crystal & space group & method & average volume per atom [Å³ per atom] \\
\hline
Cr$_{3}$InMn$_{2}$Se$_{8}$ & R$\bar{3}$m & DFT (r2SCAN) & 22.6 \\
CuGe$_{4}$HfZr & Cmcm & DFT (r2SCAN) & 17.0 \\
Al$_{4}$IrPd$_{3}$ & P4/mmm & DFT (r2SCAN) & 14.0 \\
La$_{6}$O$_{12}$Sb & R$\bar{3}$ & DFT (r2SCAN) & 16.2 \\